Simulation summary

| Crystal | Space group | Theory | Calculated band gap [eV] |
|---|---|---|---|
| CsTi2BrCl4 | Cmmm | r2SCAN+U+rVV10 | 2.10 |
| Rb2CdGeSe4 | I-42m, No. 121 | HSE | 2.73 |